DFT results

We ran r2SCAN+rVV10 on the etch step *Ta + *OH + HF(g) + NH3(g) → *Ta-F + H2O(g) + NH3(g) (HF turning OH into H2O, with NH3 as the proton's relay) on amorphous Ta2O5 surface bearing 4.7 OH per square nanometer (at a site with one Ta that starts bonded to O at 1.88, O at 1.89, O at 1.90, O at 1.91 and O at 2.05 Å, 1.27 nm² cell) (remark: one patch of a glass that a learned potential made; the surface is metastable, as it has a lower form) and found that its bond length d_Ta–F in the product for the bond formed in the reaction is 1.86 Å.